Computed values

| compound | space group | theory | mean atomic volume [Å³ per atom] |
|---|---|---|---|
| PtPd2Te3Se3 | P3m1 | PET-OMat-S (machine-learned potential) | 23.0 |